First-principles data

monoclinic Mg$_{3}$ZnV$_{8}$O$_{16}$ (C2), T/K = 300; r²SCAN+U; phonon thermal conductivity: 25 W/(m K); lattice thermal conductivity without isotope scattering: 25 W/(m K); κ$_{lat}$ (grain size 100 nm): 9.6 W/(m K); lattice component of thermal diffusivity: 8.7 mm²/s; volumetric specific heat at constant volume: 2.87 MJ/(m³ K); C$_{v}$-weighted anharmonic phonon linewidth as % of frequency: 0.81
trigonal BaZrWO$_{6}$ (P$\bar{3}$1c), T/K = 300; r²SCAN; phonon thermal conductivity: 2.3 W/(m K); lattice thermal conductivity without isotope scattering: 2.3 W/(m K); κ$_{lat}$ (grain size 100 nm): 1.9 W/(m K); lattice component of thermal diffusivity: 1.1 mm²/s; volumetric specific heat at constant volume: 2.00 MJ/(m³ K); C$_{v}$-weighted anharmonic phonon linewidth as % of frequency: 3.4
triclinic ZnInGaTe$_{2}$Se$_{2}$ (P1), T/K = 600; r²SCAN+rVV10; lattice thermal conductivity along the a axis: 2.1 W/(m K); LTC along the b-axis: 2.2 W/(m K); phonon thermal conductivity parallel to c: 2.7 W/(m K)
tetragonal BeZnGe$_{2}$As$_{4}$ (I$\bar{4}$2m), T/K = 300; r²SCAN; phonon thermal conductivity: 29 W/(m K); lattice thermal conductivity without isotope scattering: 30 W/(m K); κ$_{lat}$ (grain size 100 nm): 10 W/(m K); lattice component of thermal diffusivity: 16 mm²/s; volumetric specific heat at constant volume: 1.76 MJ/(m³ K); C$_{v}$-weighted anharmonic phonon linewidth as % of frequency: 0.39
tetragonal Zn$_{2}$SiSe$_{4}$ (I$\bar{4}$2m), T/K = 600; r²SCAN; lattice thermal conductivity along the a axis: 3.0 W/(m K); LTC along the b-axis: 3.0 W/(m K); phonon thermal conductivity parallel to c: 4.5 W/(m K)
Ca$_{3}$PCl$_{3}$ perovskite, T/K = 300; r²SCAN+rVV10; phonon thermal conductivity: 4.6 W/(m K); lattice thermal conductivity without isotope scattering: 4.7 W/(m K); κ$_{lat}$ (grain size 100 nm): 3.2 W/(m K); lattice component of thermal diffusivity: 3.1 mm²/s; volumetric specific heat at constant volume: 1.50 MJ/(m³ K); C$_{v}$-weighted anharmonic phonon linewidth as % of frequency: 2.2
TlErP2Se6 (P21), at 600 K; r²SCAN+rVV10; lattice thermal conductivity along the a axis: 0.48 W/(m K); LTC along the b-axis: 0.47 W/(m K); phonon thermal conductivity parallel to c: 0.29 W/(m K)
YAcO₂Se (P4mm), calculated at 300 K; r²SCAN; phonon thermal conductivity: 13 W/(m K); lattice thermal conductivity without isotope scattering: 14 W/(m K); κ$_{lat}$ (grain size 100 nm): 7.1 W/(m K); lattice component of thermal diffusivity: 8.4 mm²/s; volumetric specific heat at constant volume: 1.60 MJ/(m³ K); C$_{v}$-weighted anharmonic phonon linewidth as % of frequency: 1.3
orthorhombic CuCoPtS$_{4}$ (Imma), T/K = 300; r²SCAN; phonon thermal conductivity: 21 W/(m K); lattice thermal conductivity without isotope scattering: 21 W/(m K); κ$_{lat}$ (grain size 100 nm): 8.2 W/(m K); lattice component of thermal diffusivity: 9.3 mm²/s; volumetric specific heat at constant volume: 2.21 MJ/(m³ K); C$_{v}$-weighted anharmonic phonon linewidth as % of frequency: 0.64
orthorhombic CaRh$_{2}$O$_{4}$ (Pnma), T/K = 600; r²SCAN; lattice thermal conductivity along the a axis: 3.5 W/(m K); LTC along the b-axis: 10 W/(m K); phonon thermal conductivity parallel to c: 4.8 W/(m K)
Li₂Ba₂US₅ (C2/m), calculated at 300 K; r²SCAN; lattice thermal conductivity along the a axis: 2.3 W/(m K); LTC along the b-axis: 4.1 W/(m K); phonon thermal conductivity parallel to c: 1.6 W/(m K)
orthorhombic NdPS (Pnma), T/K = 600; r²SCAN; phonon thermal conductivity: 2.9 W/(m K); lattice thermal conductivity without isotope scattering: 2.9 W/(m K); κ$_{lat}$ (grain size 100 nm): 2.3 W/(m K); lattice component of thermal diffusivity: 1.6 mm²/s; volumetric specific heat at constant volume: 1.83 MJ/(m³ K); C$_{v}$-weighted anharmonic phonon linewidth as % of frequency: 2.3
monoclinic Ca$_{2}$ZnSbAs (P2$_{1}$/m), T/K = 300; r²SCAN+rVV10; phonon thermal conductivity: 2.1 W/(m K); lattice thermal conductivity without isotope scattering: 2.1 W/(m K); κ$_{lat}$ (grain size 100 nm): 1.5 W/(m K); lattice component of thermal diffusivity: 1.5 mm²/s; volumetric specific heat at constant volume: 1.45 MJ/(m³ K); C$_{v}$-weighted anharmonic phonon linewidth as % of frequency: 2.2
monoclinic NiAu$_{2}$GaO$_{6}$ (C2/c), T/K = 600; r²SCAN+U; phonon thermal conductivity: 5.7 W/(m K); lattice thermal conductivity without isotope scattering: 5.7 W/(m K); κ$_{lat}$ (grain size 100 nm): 4.1 W/(m K); lattice component of thermal diffusivity: 1.7 mm²/s; volumetric specific heat at constant volume: 3.39 MJ/(m³ K); C$_{v}$-weighted anharmonic phonon linewidth as % of frequency: 3.4
monoclinic lithium indium pyrophosphate (LiInP$_{2}$O$_{7}$) (P2$_{1}$), T/K = 300; r²SCAN; phonon thermal conductivity: 2.8 W/(m K); lattice thermal conductivity without isotope scattering: 2.8 W/(m K); κ$_{lat}$ (grain size 100 nm): 1.9 W/(m K); lattice component of thermal diffusivity: 1.3 mm²/s; volumetric specific heat at constant volume: 2.13 MJ/(m³ K); C$_{v}$-weighted anharmonic phonon linewidth as % of frequency: 2.7
monoclinic Ba$_{2}$RuO$_{2}$Se$_{2}$ (C2/m), T/K = 600; r²SCAN; phonon thermal conductivity: 2.2 W/(m K); lattice thermal conductivity without isotope scattering: 2.2 W/(m K); κ$_{lat}$ (grain size 100 nm): 1.7 W/(m K); lattice component of thermal diffusivity: 1.2 mm²/s; volumetric specific heat at constant volume: 1.81 MJ/(m³ K); C$_{v}$-weighted anharmonic phonon linewidth as % of frequency: 3.6
monoclinic AgMnInTe$_{3}$ (Cm), T/K = 300; r²SCAN+rVV10; phonon thermal conductivity: 1.8 W/(m K); lattice thermal conductivity without isotope scattering: 1.8 W/(m K); κ$_{lat}$ (grain size 100 nm): 1.1 W/(m K); lattice component of thermal diffusivity: 1.4 mm²/s; volumetric specific heat at constant volume: 1.24 MJ/(m³ K); C$_{v}$-weighted anharmonic phonon linewidth as % of frequency: 3.2
monoclinic Ba$_{2}$CuGaS$_{4}$ (P2$_{1}$/m), T/K = 300; r²SCAN; lattice thermal conductivity along the a axis: 0.71 W/(m K); LTC along the b-axis: 0.74 W/(m K); phonon thermal conductivity parallel to c: 1.0 W/(m K)
beta-hafnium molybdate, T/K = 300; r²SCAN; phonon thermal conductivity: 2.5 W/(m K); lattice thermal conductivity without isotope scattering: 2.5 W/(m K); κ$_{lat}$ (grain size 100 nm): 2.0 W/(m K); lattice component of thermal diffusivity: 1.1 mm²/s; volumetric specific heat at constant volume: 2.33 MJ/(m³ K); C$_{v}$-weighted anharmonic phonon linewidth as % of frequency: 2.6
orthorhombic Sr$_{3}$AlP$_{3}$ (Cmce), T/K = 300; r²SCAN+rVV10; lattice thermal conductivity along the a axis: 2.4 W/(m K); LTC along the b-axis: 2.4 W/(m K); phonon thermal conductivity parallel to c: 2.9 W/(m K)
FeGaF₆ (R-3), calculated at 300 K; r²SCAN+U; lattice thermal conductivity along the a axis: 7.4 W/(m K); LTC along the b-axis: 7.4 W/(m K); phonon thermal conductivity parallel to c: 11 W/(m K)
Cu4ZnFeGe2S8 (Amm2), at 300 K; r²SCAN; phonon thermal conductivity: 8.9 W/(m K); lattice thermal conductivity without isotope scattering: 9.0 W/(m K); κ$_{lat}$ (grain size 100 nm): 3.7 W/(m K); lattice component of thermal diffusivity: 4.4 mm²/s; volumetric specific heat at constant volume: 2.02 MJ/(m³ K); C$_{v}$-weighted anharmonic phonon linewidth as % of frequency: 2.4
monoclinic Ge$_{3}$AsP$_{2}$ (C2/m), T/K = 300; r²SCAN+rVV10; phonon thermal conductivity: 20 W/(m K); lattice thermal conductivity without isotope scattering: 22 W/(m K); κ$_{lat}$ (grain size 100 nm): 8.7 W/(m K); lattice component of thermal diffusivity: 12 mm²/s; volumetric specific heat at constant volume: 1.67 MJ/(m³ K); C$_{v}$-weighted anharmonic phonon linewidth as % of frequency: 0.34
tetragonal AgMgZn$_{2}$Se$_{4}$ (I$\bar{4}$2m), T/K = 300; r²SCAN+rVV10 (remark: metallic, and in good metals electrons carry most of the heat; the lattice part leaves out scattering by electrons, so may be too high); lattice thermal conductivity along the a axis: 2.0 W/(m K); LTC along the b-axis: 2.0 W/(m K); phonon thermal conductivity parallel to c: 2.2 W/(m K)